Relaxed structures from a DFT study of Al(CH3)3 adsorbed on Mo(110) precovered with 8.0 Cl per nm²

They can include metastable forms and reference structures, such as a clean host or a free molecule. Learned potentials proposed many of the starting structures, and made any amorphous part.

A slab (AlC3Cl9H9Mo64), relaxed in rev-vdW-DF2 with the first 32 atoms held:
86
Lattice="10.9074 0 0 -3.6358 10.2836 0 0 0 25" pbc="T T F"
Mo 0 0 6
Mo 2.727 0 6
Mo 5.454 0 6
Mo 8.181 0 6
Mo -0.909 2.571 6
Mo 1.818 2.571 6
Mo 4.545 2.571 6
Mo 7.272 2.571 6
Mo -1.818 5.142 6
Mo 0.909 5.142 6
Mo 3.636 5.142 6
Mo 6.363 5.142 6
Mo -2.727 7.713 6
Mo 0 7.713 6
Mo 2.727 7.713 6
Mo 5.454 7.713 6
Mo 0.909 1.285 8.226
Mo 3.636 1.285 8.226
Mo 6.363 1.285 8.226
Mo 9.089 1.285 8.226
Mo 0 3.856 8.226
Mo 2.727 3.856 8.226
Mo 5.454 3.856 8.226
Mo 8.181 3.856 8.226
Mo -0.909 6.427 8.226
Mo 1.818 6.427 8.226
Mo 4.545 6.427 8.226
Mo 7.272 6.427 8.226
Mo -1.818 8.998 8.226
Mo 0.909 8.998 8.226
Mo 3.636 8.998 8.226
Mo 6.363 8.998 8.226
Mo 5.454 0 10.445
Mo 9.985 2.579 10.445
Mo 6.371 5.13 10.443
Mo 0.898 5.153 10.444
Mo -2.714 7.705 10.441
Mo 0 0 10.462
Mo 2.729 0.005 10.458
Mo 1.841 2.554 10.482
Mo 4.541 2.567 10.455
Mo 7.287 2.589 10.457
Mo -1.818 5.141 10.547
Mo 3.634 5.144 10.46
Mo -0.014 7.693 10.458
Mo 2.731 7.716 10.457
Mo 5.43 7.73 10.481
Mo 4.543 10.279 10.457
Mo 0.876 1.322 12.541
Mo 6.335 1.253 12.527
Mo 2.681 3.874 12.537
Mo 4.592 6.41 12.538
Mo 0.935 9.034 12.526
Mo 6.395 8.961 12.539
Mo 9.056 1.263 12.669
Mo 0.064 3.811 12.689
Mo 5.448 3.823 12.656
Mo 8.142 3.808 12.656
Mo -0.874 6.478 12.657
Mo 1.827 6.466 12.668
Mo 7.211 6.473 12.687
Mo -1.787 9.016 12.667
Mo 3.694 1.244 12.919
Mo 3.58 9.043 12.925
Cl 1.916 0.452 14.598
Cl 9.465 2.889 14.581
Cl 3.819 3.182 14.625
Cl 6.827 4.75 14.59
Cl 0.436 5.539 14.589
Cl 3.437 7.106 14.595
Cl -2.204 7.395 14.589
Cl 5.364 9.82 14.606
Cl 1.83 10.27 14.597
H 0.917 3.207 16.377
H 4.796 5.284 17.128
H 4.219 0.788 17.296
H 5.554 1.969 17.32
C 1.336 2.818 17.319
H 3.099 5.796 17.303
H 1.097 1.744 17.367
Al 3.265 3.203 17.455
C 4.557 1.742 17.73
C 3.852 5.072 17.655
H 0.781 3.32 18.13
H 4.033 5.296 18.721
H 4.697 1.562 18.811

A slab (AlC3Cl9H9Mo64), relaxed in rev-vdW-DF2 with the first 32 atoms held:
86
Lattice="10.9074 0 0 -3.6358 10.2836 0 0 0 25" pbc="T T F"
Mo 0 0 6
Mo 2.727 0 6
Mo 5.454 0 6
Mo 8.181 0 6
Mo -0.909 2.571 6
Mo 1.818 2.571 6
Mo 4.545 2.571 6
Mo 7.272 2.571 6
Mo -1.818 5.142 6
Mo 0.909 5.142 6
Mo 3.636 5.142 6
Mo 6.363 5.142 6
Mo -2.727 7.713 6
Mo 0 7.713 6
Mo 2.727 7.713 6
Mo 5.454 7.713 6
Mo 0.909 1.285 8.226
Mo 3.636 1.285 8.226
Mo 6.363 1.285 8.226
Mo 9.089 1.285 8.226
Mo 0 3.856 8.226
Mo 2.727 3.856 8.226
Mo 5.454 3.856 8.226
Mo 8.181 3.856 8.226
Mo -0.909 6.427 8.226
Mo 1.818 6.427 8.226
Mo 4.545 6.427 8.226
Mo 7.272 6.427 8.226
Mo -1.818 8.998 8.226
Mo 0.909 8.998 8.226
Mo 3.636 8.998 8.226
Mo 6.363 8.998 8.226
Mo 2.713 0.007 10.44
Mo -0.897 2.56 10.445
Mo 4.532 2.58 10.445
Mo 0.924 5.136 10.441
Mo 5.454 7.713 10.446
Mo 0.012 0.02 10.457
Mo 1.815 2.573 10.545
Mo 7.271 2.571 10.463
Mo 3.622 5.122 10.457
Mo 6.367 5.146 10.456
Mo 9.066 5.16 10.482
Mo 0.002 7.713 10.461
Mo 2.73 7.717 10.458
Mo 8.179 7.711 10.461
Mo 1.843 10.266 10.479
Mo 4.541 10.28 10.455
Mo 6.32 1.302 12.54
Mo 8.223 3.84 12.539
Mo -0.875 6.388 12.539
Mo 4.572 6.462 12.528
Mo 0.873 9.041 12.538
Mo 6.333 8.964 12.53
Mo 0.875 1.231 12.656
Mo 3.701 1.242 12.672
Mo 9.075 1.242 12.667
Mo -0.06 3.909 12.685
Mo 2.762 3.907 12.656
Mo 5.467 3.898 12.67
Mo 1.852 6.45 12.668
Mo -1.852 8.98 12.661
Mo 7.212 6.466 12.922
Mo 3.692 8.958 12.929
Cl 2.193 0.321 14.616
Cl 7.469 0.614 14.61
Cl -0.447 2.194 14.572
Cl 4.077 2.96 14.58
Cl 7.074 4.528 14.609
Cl 1.44 4.827 14.587
Cl -1.909 7.248 14.599
Cl 5.442 7.704 14.598
Cl 1.909 8.177 14.597
H 6.636 10.114 16.543
H 7.399 8.553 16.934
H -0.249 8.46 17.081
H 1.052 2.719 17.197
C 7.32 9.607 17.244
H 0.697 9.967 17.158
Al 1.8 0.226 17.366
H 2.818 2.622 17.396
C -0.185 9.447 17.566
C 1.862 2.167 17.7
H 6.817 9.615 18.227
H 0.027 9.263 18.634
H 1.751 2.362 18.781

A slab (AlC3Cl9H9Mo64), relaxed in rev-vdW-DF2 with the first 32 atoms held:
86
Lattice="10.9074 0 0 -3.6358 10.2836 0 0 0 25" pbc="T T F"
Mo 0 0 6
Mo 2.727 0 6
Mo 5.454 0 6
Mo 8.181 0 6
Mo -0.909 2.571 6
Mo 1.818 2.571 6
Mo 4.545 2.571 6
Mo 7.272 2.571 6
Mo -1.818 5.142 6
Mo 0.909 5.142 6
Mo 3.636 5.142 6
Mo 6.363 5.142 6
Mo -2.727 7.713 6
Mo 0 7.713 6
Mo 2.727 7.713 6
Mo 5.454 7.713 6
Mo 0.909 1.285 8.226
Mo 3.636 1.285 8.226
Mo 6.363 1.285 8.226
Mo 9.089 1.285 8.226
Mo 0 3.856 8.226
Mo 2.727 3.856 8.226
Mo 5.454 3.856 8.226
Mo 8.181 3.856 8.226
Mo -0.909 6.427 8.226
Mo 1.818 6.427 8.226
Mo 4.545 6.427 8.226
Mo 7.272 6.427 8.226
Mo -1.818 8.998 8.226
Mo 0.909 8.998 8.226
Mo 3.636 8.998 8.226
Mo 6.363 8.998 8.226
Mo -0.902 2.558 10.411
Mo 1.819 2.566 10.405
Mo 0.906 5.117 10.445
Mo 3.637 5.141 10.355
Mo 5.449 7.714 10.442
Mo 7.266 10.276 10.379
Mo 2.727 0.004 10.502
Mo 8.165 0.013 10.476
Mo 4.546 2.57 10.473
Mo 7.266 2.578 10.479
Mo 6.357 5.144 10.503
Mo -1.817 5.164 10.482
Mo -0.004 7.723 10.529
Mo 2.734 7.715 10.455
Mo 8.173 7.716 10.514
Mo 1.821 10.282 10.511
Mo 0.736 1.2 12.54
Mo 2.889 3.976 12.52
Mo 4.452 6.276 12.539
Mo 3.549 1.277 12.642
Mo 0.053 3.834 12.609
Mo 8.277 3.821 12.553
Mo -0.878 6.394 12.635
Mo 6.374 9.179 12.568
Mo 6.331 1.319 12.735
Mo 8.999 1.417 12.739
Mo 1.783 6.463 12.671
Mo 7.219 6.5 12.746
Mo 3.676 8.949 12.696
Mo 0.952 9.017 12.654
Mo 5.538 3.829 12.758
Mo -1.793 8.987 12.826
Cl 1.91 2.509 14.31
Cl 5.553 7.593 14.363
Cl 7.179 4.543 14.598
Cl 4.059 4.757 14.629
Cl 0.387 5.349 14.598
Cl -2.083 7.213 14.636
Cl 2.267 8.031 14.606
Cl -3.285 10.029 14.567
Cl -0.207 9.954 14.631
H 5.156 1.957 14.673
H 9.863 2.7 14.753
Al 7.759 0.494 14.989
C 5.974 1.462 15.237
C 9.226 1.94 15.227
H 5.469 0.688 15.835
H 8.532 2.538 15.844
H 9.886 1.367 15.893
H 6.345 2.258 15.904
C 4.401 9.73 16.645
H 5.423 9.328 16.716
H 3.7 8.898 16.795
H 7.905 0.144 17.491

A slab (AlC3Cl9H9Mo64), relaxed in rev-vdW-DF2 with the first 32 atoms held:
86
Lattice="10.9074 0 0 -3.6358 10.2836 0 0 0 25" pbc="T T F"
Mo 0 0 6
Mo 2.727 0 6
Mo 5.454 0 6
Mo 8.181 0 6
Mo -0.909 2.571 6
Mo 1.818 2.571 6
Mo 4.545 2.571 6
Mo 7.272 2.571 6
Mo -1.818 5.142 6
Mo 0.909 5.142 6
Mo 3.636 5.142 6
Mo 6.363 5.142 6
Mo -2.727 7.713 6
Mo 0 7.713 6
Mo 2.727 7.713 6
Mo 5.454 7.713 6
Mo 0.909 1.285 8.226
Mo 3.636 1.285 8.226
Mo 6.363 1.285 8.226
Mo 9.089 1.285 8.226
Mo 0 3.856 8.226
Mo 2.727 3.856 8.226
Mo 5.454 3.856 8.226
Mo 8.181 3.856 8.226
Mo -0.909 6.427 8.226
Mo 1.818 6.427 8.226
Mo 4.545 6.427 8.226
Mo 7.272 6.427 8.226
Mo -1.818 8.998 8.226
Mo 0.909 8.998 8.226
Mo 3.636 8.998 8.226
Mo 6.363 8.998 8.226
Mo 5.455 0.001 10.445
Mo 9.985 2.579 10.444
Mo 6.372 5.13 10.444
Mo 0.898 5.153 10.443
Mo -2.713 7.704 10.442
Mo 0 0 10.462
Mo 2.729 0.005 10.458
Mo 1.841 2.554 10.481
Mo 4.541 2.568 10.455
Mo 7.287 2.589 10.458
Mo -1.817 5.141 10.547
Mo 3.634 5.144 10.46
Mo -0.014 7.693 10.458
Mo 2.731 7.717 10.457
Mo 5.43 7.73 10.481
Mo 4.544 10.28 10.457
Mo 0.876 1.322 12.54
Mo 6.335 1.254 12.528
Mo 2.681 3.875 12.536
Mo 4.593 6.41 12.537
Mo 0.934 9.035 12.526
Mo 6.396 8.961 12.539
Mo 9.056 1.263 12.668
Mo 0.065 3.812 12.689
Mo 5.449 3.823 12.658
Mo 8.144 3.807 12.658
Mo -0.872 6.477 12.658
Mo 1.826 6.466 12.667
Mo 7.211 6.473 12.688
Mo -1.788 9.015 12.667
Mo 3.695 1.245 12.92
Mo 3.581 9.045 12.921
Cl 1.915 0.453 14.598
Cl 9.474 2.888 14.584
Cl 3.82 3.189 14.623
Cl 6.831 4.748 14.591
Cl 0.439 5.535 14.591
Cl 3.434 7.111 14.589
Cl -2.201 7.394 14.589
Cl 5.363 9.82 14.605
Cl 1.822 10.274 14.597
H 1.015 3.202 16.55
H 4.77 5.497 17.04
H 5.8 2.258 17.185
H 3.05 5.874 17.31
H 4.589 0.963 17.369
H 1.39 1.672 17.374
C 1.54 2.762 17.414
Al 3.436 3.301 17.461
C 3.876 5.214 17.619
C 4.871 1.973 17.707
H 1.017 3.134 18.312
H 4.101 5.457 18.672
H 5.13 1.888 18.777

A slab (AlC3Cl9H9Mo64), relaxed in rev-vdW-DF2 with the first 32 atoms held:
86
Lattice="10.9074 0 0 -3.6358 10.2836 0 0 0 25" pbc="T T F"
Mo 0 0 6
Mo 2.727 0 6
Mo 5.454 0 6
Mo 8.181 0 6
Mo -0.909 2.571 6
Mo 1.818 2.571 6
Mo 4.545 2.571 6
Mo 7.272 2.571 6
Mo -1.818 5.142 6
Mo 0.909 5.142 6
Mo 3.636 5.142 6
Mo 6.363 5.142 6
Mo -2.727 7.713 6
Mo 0 7.713 6
Mo 2.727 7.713 6
Mo 5.454 7.713 6
Mo 0.909 1.285 8.226
Mo 3.636 1.285 8.226
Mo 6.363 1.285 8.226
Mo 9.089 1.285 8.226
Mo 0 3.856 8.226
Mo 2.727 3.856 8.226
Mo 5.454 3.856 8.226
Mo 8.181 3.856 8.226
Mo -0.909 6.427 8.226
Mo 1.818 6.427 8.226
Mo 4.545 6.427 8.226
Mo 7.272 6.427 8.226
Mo -1.818 8.998 8.226
Mo 0.909 8.998 8.226
Mo 3.636 8.998 8.226
Mo 6.363 8.998 8.226
Mo 5.463 0.015 10.441
Mo 4.544 2.572 10.422
Mo 7.292 2.579 10.425
Mo -1.814 5.154 10.4
Mo -2.712 7.698 10.419
Mo 0.013 7.734 10.436
Mo 8.18 0.003 10.495
Mo 1.815 2.57 10.48
Mo 9.995 2.559 10.455
Mo 0.914 5.15 10.462
Mo 3.629 5.14 10.511
Mo 6.39 5.143 10.477
Mo 2.711 7.727 10.513
Mo 5.426 7.704 10.49
Mo -0.932 10.279 10.455
Mo 7.262 10.279 10.479
Mo 6.351 1.296 12.541
Mo -0.953 6.488 12.541
Mo 6.435 8.901 12.543
Mo 3.605 1.314 12.619
Mo 5.404 3.793 12.648
Mo 8.262 3.777 12.608
Mo 0.028 3.887 12.56
Mo 4.545 6.409 12.604
Mo 0.83 9.086 12.627
Mo 0.876 1.3 12.717
Mo 9.08 1.268 12.715
Mo 2.707 3.836 12.663
Mo 7.269 6.407 12.675
Mo -1.928 9.011 12.726
Mo 1.781 6.41 12.779
Mo 3.584 9.041 12.82
Cl 5.812 5.467 14.54
Cl 8.813 5.459 14.499
Cl 0.35 7.506 14.497
H -0.089 2.169 14.627
Cl 4.04 2.825 14.588
Cl 1.343 4.591 14.619
Cl 3.371 7.237 14.61
Cl 5.396 9.732 14.571
Cl 2.184 10.171 14.575
Cl 7.924 2.397 14.669
H 7.741 7.958 14.796
Al 2.166 0.213 14.957
C 0.655 1.572 15.199
C -2.428 8.665 15.194
H 1.209 2.318 15.788
H -1.703 8.076 15.769
H 0.024 0.971 15.874
H -3.035 9.248 15.912
C 3.224 0.244 16.627
H 0.212 9.626 16.73
H 3.875 1.119 16.755
H 2.509 0.24 17.47

A slab (Cl9Mo64), relaxed in rev-vdW-DF2 with the first 32 atoms held:
73
Lattice="10.9074 0 0 -3.6358 10.2836 0 0 0 25" pbc="T T F"
Mo 0 0 6
Mo 2.727 0 6
Mo 5.454 0 6
Mo 8.181 0 6
Mo -0.909 2.571 6
Mo 1.818 2.571 6
Mo 4.545 2.571 6
Mo 7.272 2.571 6
Mo -1.818 5.142 6
Mo 0.909 5.142 6
Mo 3.636 5.142 6
Mo 6.363 5.142 6
Mo -2.727 7.713 6
Mo 0 7.713 6
Mo 2.727 7.713 6
Mo 5.454 7.713 6
Mo 0.909 1.285 8.226
Mo 3.636 1.285 8.226
Mo 6.363 1.285 8.226
Mo 9.089 1.285 8.226
Mo 0 3.856 8.226
Mo 2.727 3.856 8.226
Mo 5.454 3.856 8.226
Mo 8.181 3.856 8.226
Mo -0.909 6.427 8.226
Mo 1.818 6.427 8.226
Mo 4.545 6.427 8.226
Mo 7.272 6.427 8.226
Mo -1.818 8.998 8.226
Mo 0.909 8.998 8.226
Mo 3.636 8.998 8.226
Mo 6.363 8.998 8.226
Mo 2.713 0.007 10.442
Mo -0.898 2.56 10.443
Mo 4.533 2.582 10.444
Mo 0.923 5.135 10.442
Mo 5.454 7.713 10.446
Mo 0.013 0.018 10.459
Mo 1.817 2.571 10.547
Mo 7.271 2.571 10.462
Mo 3.622 5.123 10.459
Mo 6.367 5.145 10.457
Mo 9.065 5.159 10.481
Mo 0 7.713 10.461
Mo 2.729 7.717 10.457
Mo 8.179 7.708 10.457
Mo 1.842 10.266 10.48
Mo 4.541 10.28 10.457
Mo 6.316 1.303 12.538
Mo 8.226 3.839 12.539
Mo -0.876 6.39 12.538
Mo 4.572 6.463 12.528
Mo 0.877 9.038 12.538
Mo 6.337 8.963 12.529
Mo 0.872 1.236 12.655
Mo 3.7 1.242 12.685
Mo 9.079 1.248 12.667
Mo -0.064 3.903 12.685
Mo 2.762 3.908 12.656
Mo 5.464 3.896 12.668
Mo 1.85 6.45 12.667
Mo -1.85 8.977 12.665
Mo 7.215 6.469 12.922
Mo 3.693 8.959 12.925
Cl 2.202 0.318 14.585
Cl 7.467 0.617 14.606
Cl -0.438 2.181 14.587
Cl 4.072 2.963 14.588
Cl 7.074 4.528 14.607
Cl 1.433 4.827 14.588
Cl -1.91 7.249 14.605
Cl 5.451 7.718 14.607
Cl 1.908 8.18 14.605
